According to r2SCAN+rVV10 with HSE06 band edges, a cubic ZnSe (111)A/rhombohedral InSe (0001) junction has a barrier height for holes going from ZnSe to InSe of 0.649 eV and a barrier height for electrons going from InSe to ZnSe of 1.87 eV.